La<sub>2</sub>NaSbO<sub>6</sub> (space group P2<sub>1</sub>/c, #14) was studied in r2SCAN+U, where its modulus of rigidity (G) equals 55 GPa and its Young's modulus of elasticity equals 140 GPa.
Within r²SCAN, AlTa<sub>2</sub>Sc<sub>2</sub>C<sub>2</sub>Cl (space group P6<sub>3</sub>/mmc, #194) is found to have a modulus of rigidity (G) of 96 GPa and a Young's modulus of elasticity of 236 GPa.